Simulation summary

oxygen-vacancy–hydrogen complex near the amorphous SiO2/amorphous InGaZnO4 interface (model no. 2), 0.5 Å into the amorphous InGaZnO4 from interface 2 / HISS (remark: one site in one model; the defect moves or rebonds away from this site; a lower structure may be missing; not checked against measurements) / E_b(H) at E_F = E_C of a-InGaZnO4 (vs. free H atom, E_b > 0 means bound) 2.72 eV
oxygen vacancy with incorporated hydrogen near the interface between amorphous HfO2 and the amorphous In3GaZn2O8 beneath it, 0.8 Å into the amorphous HfO2 from interface 1 / HISS (remark: one site in one model; the defect moves or rebonds away from this site; a lower structure may be missing; the passivant doesn't stay bonded at the defect; not checked against measurements) / hydrogen binding energy (positive when bound, relative to the free atom) for E_F at the top of the valence band of amorphous In3GaZn2O8 5.01 eV / detachment energy of hydrogen as a free atom when the Fermi level lies at midgap of amorphous In3GaZn2O8 3.41 eV / E_b(H) at E_F = E_C of a-In3GaZn2O8 (vs. free H atom, E_b > 0 means bound) 1.82 eV
an O vacancy with added H near the interface of amorphous Al2O3 on amorphous InGaZnO4, 2.4 Å into the amorphous InGaZnO4 from interface 1 / r2SCAN (remark: one site in one model; a nearby site is lower; a lower state of another sort isn't counted; a lower structure may be missing; the passivant doesn't stay bonded at the defect; includes a wider rearrangement of the stack; not checked against measurements) / hydrogen binding energy (positive when bound, relative to the free atom) for E_F at the top of the valence band of amorphous InGaZnO4 4.93 eV / detachment energy of hydrogen as a free atom when the Fermi level lies at midgap of amorphous InGaZnO4 4.18 eV / E_b(H) at E_F = E_C of a-InGaZnO4 (vs. free H atom, E_b > 0 means bound) 3.42 eV